## Rb2AsI5 in I4mm
HSE06 results
calculated least direct gap: 2.77 eV

## LiUO3Cl in Imma
r2SCAN+D4 results
calculated least direct gap: 2.11 eV